* OH-terminated amorphous SiO2 (4.1 OH nm⁻²), band of the Hf-N stretch of N bonded to two C and Hf (mixed with the skeletal bend at N bonded to two C and Hf; N-C stretch of CH2 bonded to C and N; the lower in wavenumber of 2 such; 2 modes per cell) at the reacting site before the step O-H* + O-Hf(NEtMe)3* → (O)2Hf(NEtMe)2* + HNEtMe (earlier: Hf(NEtMe)4 binds at O-H and loses NEtMe as HNEtMe), 1.5 nm² per periodic cell: rev-vdW-DF2 (remark: one small patch, and a learned potential made the glass) average length of the stretching bonds 2.054 Å